Formula & Space group & Theory & Total magnetic moment per atom [μB/atom] \\
\hline
PbBi8Sc7Te24 & R3m & r2SCAN+rVV10 & 0.0 \\
AsS$_3$ & P1 & r2SCAN+rVV10 & 0.0 \\